We ran HSE06 hybrid DFT on hexagonal WMo2Te6 [P-6m2, #187] and found that its theoretical widest gap near the Fermi level is 1.234 eV and its theoretical gap between filled and empty levels is 1.234 eV.
We ran DFT (PBEsol) on O(N) (site 1 of 2) in monoclinic Al6N2P3As [Cm, #8] (on 1 of 6 sublattice sites) (remark: doubtful: the moment doesn't fit the electron count, so bands are partly filled on this k-mesh) and found that its theoretical widest gap near the Fermi level is 0.351 eV and its theoretical gap between filled and empty levels is 0.000 eV.
We ran N12 on S(Te) (4-fold site) in cubic Nb3Sb2Te5 [I-43m, #217] (on 1 of 20 sublattice sites) and found that its theoretical widest gap near the Fermi level is 0.753 eV and its theoretical gap between filled and empty levels is 0.753 eV.
When triclinic In5Al2As7 [P1, #1] is calculated with r²SCAN0, the theoretical widest gap near the Fermi level is 2.016 eV and the theoretical gap between filled and empty levels is 2.016 eV.
When Ga(W) in rhombohedral Ba3W2O9 [R-3c, #167] (on 1 of 4 sublattice sites) is calculated with HSE06 hybrid DFT, the theoretical widest gap near the Fermi level is 2.403 eV, the theoretical gap between filled and empty levels is 2.391 eV, the net spin moment of the cell is 3 μB and the largest spin moment on one atom is 0.665 μB.
We ran DD-r²SCANH on triclinic polonium(IV) iodide (PoI4) [P-1, #2] and found that its theoretical widest gap near the Fermi level is 2.511 eV and its theoretical gap between filled and empty levels is 2.511 eV.
We ran DFT (PBEsol) on neutral V(Ti) (site 2 of 2) in tetragonal ZrTi3O8 [P-4m2, #115] (supercell size: 48 atoms) and found that its theoretical widest gap near the Fermi level is 2.056 eV and its theoretical gap between filled and empty levels is 0.000 eV.
When Rh(Os) in rhombohedral Li4OsH6 [R-3c, #167] (on 1 of 4 sublattice sites) is calculated with HSE06 hybrid DFT, the theoretical widest gap near the Fermi level is 3.103 eV and the theoretical gap between filled and empty levels is 0.000 eV.
When Na2Nb2Se3S [P3m1] is calculated with HSE12, the theoretical widest gap near the Fermi level is 1.183 eV and the theoretical gap between filled and empty levels is 1.183 eV.
In experiments on undoped CdSnO3 (ilmenite, R-3), the band gap is 3.07 eV. We ran DFT (PBEsol) on V substituting for Sn in ilmenite CdSnO3 [R-3] (1 in 8) and found that its theoretical widest gap near the Fermi level is 1.317 eV and its theoretical gap between filled and empty levels is 0.000 eV.
We ran HSE06 hybrid DFT on rhombohedral HgZnSeTe [R3m, #160] and found that its theoretical widest gap near the Fermi level is 0.582 eV and its theoretical gap between filled and empty levels is 0.582 eV.
We ran HSE06 hybrid DFT on Ge7S2Se2Te3 [Cm] and found that its theoretical widest gap near the Fermi level is 0.610 eV and its theoretical gap between filled and empty levels is 0.610 eV.
We ran vdW-DF2 on P(Ga) in tetragonal Ga2S2Te [I4_1md, #109] (on 1 of 12 sublattice sites) and found that its theoretical widest gap near the Fermi level is 1.545 eV and its theoretical gap between filled and empty levels is 1.545 eV.
We ran HSE06 hybrid DFT on Hf substituting for Sb in SnSb2Te4 [R-3m] (1 in 8) and found that its theoretical widest gap near the Fermi level is 0.770 eV and its theoretical gap between filled and empty levels is 0.000 eV.
When As(N) (site 2 of 5) in monoclinic Sc3Ga3Al2N8 [C2/m, #12] (on 1 of 24 sublattice sites) is calculated with WC, the theoretical widest gap near the Fermi level is 1.438 eV and the theoretical gap between filled and empty levels is 1.438 eV.
We ran HSE06 hybrid DFT on a neutral Te vacancy (next to 3 Zn) in a sheet of SnZnTe2 (36-atom cell) and found that its theoretical widest gap near the Fermi level is 1.160 eV and its theoretical gap between filled and empty levels is 0.512 eV.